Simulation summary

| formula | case | method | remark | core-level Ir 4f7/2 binding energy (from the Fermi level, calibrated to one measured line) [eV] | core-level Ir 4f7/2 binding-energy shift (relative to the substrate's own line) [eV] |
|---|---|---|---|---|---|
| bare Ir(111) slab | surface Ir atom (bonded to 9 Ir, and to 2 C of the adsorbate; 0.2 Å above the adsorbate-free surface's top heavy atom) beside intact adsorbed acetylacetone (enol), areal coverage of 0.98 per square nanometer | PBEsol ΔSCF on r²SCAN+rVV10 geometries | its lab check passed, but had no case like this | 60.66 | -0.15 |